Computed values

calcium- and tin-codoped wurtzite AlN, with 25% and 25% of cation sites occupied, respectively, σ = 0, Al24Ca12Sn12N48 SQS (one configuration), homogeneous P reversal, wurtzite → h-BN-like → inverted wurtzite | r²SCAN+rVV10 (remark: this method missed its lab check; real films switch at far lower fields) | intrinsic coercive field from the maximum slope of the switching path, forward 24.1 MV/cm | E_c,int from the path's maximum slope, backward direction 21.1 MV/cm
ZrO2 (polar orthorhombic, No. 29) doped with Mg and W on 6.25% and 6.25% of the cation sites respectively, σ = 0, one Zr28Mg2W2O64 SQS supercell, coherent polarization reversal with polar/spacer layer exchange | r²SCAN+rVV10 (remark: this method missed its lab check; another path to the same state is lower; real films switch at far lower fields) | intrinsic coercive field from the maximum slope of the switching path, forward 11.2 MV/cm | E_c,int from the path's maximum slope, backward direction 9.5 MV/cm
polar o-HfO2 with 6.25% of the cations replaced by La, placed by filling adjacent cation planes normal to its b axis in turn, and 1.56% of the O sites vacant for compensation, Hf30La2O63 cell at zero stress, coherent polarization reversal via the tetragonal structure | r²SCAN+rVV10 (remark: this method missed its lab check; the tetragonal structure is distorted; real films switch at far lower fields) | intrinsic coercive field from the maximum slope of the switching path, forward 29.0 MV/cm | E_c,int from the path's maximum slope, backward direction 14.8 MV/cm
Hf0.5Zr0.5O2 (polar orthorhombic, No. 29) doped with La and P on 3.12% and 3.12% of the cation sites respectively, σ = 0, one Hf15Zr15LaPO64 SQS supercell, coherent polarization reversal with polar/spacer layer exchange | LDA (remark: the same calculation in r2SCAN+rVV10 missed its lab check; real films switch at far lower fields) | intrinsic coercive field from the maximum slope of the switching path, forward 11.5 MV/cm | E_c,int from the path's maximum slope, backward direction 6.5 MV/cm
ZrO2 (polar orthorhombic, No. 29) doped with La and Nb on 6.25% and 6.25% of the cation sites respectively, film orientation (001), biaxial strain 0%, one Zr28La2Nb2O64 SQS, switching path: uniform, via Pbcm, oxygen through the cation planes | PBEsol (remark: the same calculation in r2SCAN+rVV10 missed its lab check; real films switch at far lower fields) | intrinsic coercive field from the maximum slope of the switching path, forward 14.0 MV/cm | E_c,int from the path's maximum slope, backward direction 13.8 MV/cm
polar Pca2₁ phase of ZrO2 with 6.25 cat.% Er and compensating vacancies on 1.56% of O sites, ε = 0% (biaxial), (001) film, Zr30Er2O63 SQS supercell, uniform P reversal, spacer and polar layers trading places | PBEsol (remark: the same calculation in r2SCAN+rVV10 missed its lab check; real films switch at far lower fields) | intrinsic coercive field from the maximum slope of the switching path, forward 7.4 MV/cm | E_c,int from the path's maximum slope, backward direction 5.6 MV/cm
Sc,H-codoped polar orthorhombic HfO2 (Pca2₁) with Sc on 6.25% of cation sites and H on 3.12% of anion sites, stress-free, one Hf30Sc2O62H2 SQS, homogeneous ferroelectric reversal along the tetragonal-mediated path | r²SCAN+rVV10 (remark: this method missed its lab check; real films switch at far lower fields) | intrinsic coercive field from the maximum slope of the switching path, forward 18.4 MV/cm | E_c,int from the path's maximum slope, backward direction 17.3 MV/cm
polar Pca2₁ phase of HfO2 with 12.5 cat.% Gd and compensating vacancies on 3.12% of O sites, ε = -2% (biaxial), (111) film, Hf28Gd4O62 SQS supercell, uniform P reversal, spacer and polar layers trading places | r2SCAN (remark: the same calculation in r2SCAN+rVV10 missed its lab check; includes an atom's hop to another site; real films switch at far lower fields) | intrinsic coercive field from the maximum slope of the switching path, forward 12.1 MV/cm | E_c,int from the path's maximum slope, backward direction 3.7 MV/cm
wurtzite AlN with Mg and Hf substituting for 25% and 25% of all cations, respectively, and successively filling neighboring (0001) planes, stress-free conditions, Al24Mg12Hf12N48 computational cell, concerted polarization reversal of the whole cell via the layered hexagonal geometry | r²SCAN+rVV10 (remark: this method missed its lab check; real films switch at far lower fields) | intrinsic coercive field from the maximum slope of the switching path, forward 11.6 MV/cm | E_c,int from the path's maximum slope, backward direction 11.6 MV/cm
Hf0.5Zr0.5O2 (polar orthorhombic, No. 29) doped with Y and V on 9.38% and 9.38% of the cation sites respectively, cell relaxed to zero stress, single Hf13Zr13Y3V3O64 SQS, all units switched together through Pbcm, oxygen penetrating the cation planes | r2SCAN (remark: the same calculation in r2SCAN+rVV10 missed its lab check; the polar phase is strongly distorted; real films switch at far lower fields) | intrinsic coercive field from the maximum slope of the switching path, forward 15.1 MV/cm | E_c,int from the path's maximum slope, backward direction 10.5 MV/cm
polar Pca2₁ phase of HfO2 with 6.25 cat.% Sr and compensating vacancies on 3.12% of O sites, (001)-oriented film at 0% epitaxial strain, biaxial, one Hf30Sr2O62 special quasirandom structure, uniform switching through the t-phase | r²SCAN+rVV10 (remark: this method missed its lab check; the tetragonal structure is distorted; real films switch at far lower fields) | intrinsic coercive field from the maximum slope of the switching path, forward 13.9 MV/cm | E_c,int from the path's maximum slope, backward direction 5.6 MV/cm
polar Pca2₁ phase of HfO2 with 6.25 cat.% Y and compensating vacancies on 1.56% of O sites, film orientation (001), biaxial strain -2%, one Hf30Y2O63 SQS, switching path: uniform, via Pbcm, oxygen through the cation planes | PBEsol (remark: the same calculation in r2SCAN+rVV10 missed its lab check; real films switch at far lower fields) | intrinsic coercive field from the maximum slope of the switching path, forward 21.6 MV/cm | E_c,int from the path's maximum slope, backward direction 21.4 MV/cm
Sn-doped polar orthorhombic ZrO2 (Pca2₁) with Sn on 6.25% of cation sites, (001)-oriented film at -2% epitaxial strain, biaxial, one Zr30Sn2O64 special quasirandom structure, uniform switching through the t-phase | PBEsol (remark: the same calculation in r2SCAN+rVV10 missed its lab check; real films switch at far lower fields) | intrinsic coercive field from the maximum slope of the switching path, forward 10.7 MV/cm | E_c,int from the path's maximum slope, backward direction 11.1 MV/cm
polar orthorhombic (Pca21) ZrO2 with Zn on 3.12% of the cation sites and compensating vacancies on 1.56% of the O sites, (111) film at -2% biaxial strain, one quasi-random Zr31ZnO63 cell, uniform polarization reversal through the tetragonal structure | r2SCAN (remark: the same calculation in r2SCAN+rVV10 missed its lab check; real films switch at far lower fields) | intrinsic coercive field from the maximum slope of the switching path, forward 6.7 MV/cm | E_c,int from the path's maximum slope, backward direction 4.7 MV/cm
polar orthorhombic (Pca21) HfO2 with uncompensated vacancies on 3.12% of the O sites, (001) film at -2% biaxial strain, Hf32O62 cell, uniform polarization reversal with oxygen crossing the cation planes, through Pbcm | r²SCAN+rVV10 (remark: this method missed its lab check; real films switch at far lower fields) | intrinsic coercive field from the maximum slope of the switching path, forward 20.1 MV/cm | E_c,int from the path's maximum slope, backward direction 20.1 MV/cm